{"compound": "high-temperature tetragonal niobium oxyphosphate", "method": "HSE06@PBE", "theoretical minimum vertical band gap [eV]": 5.630}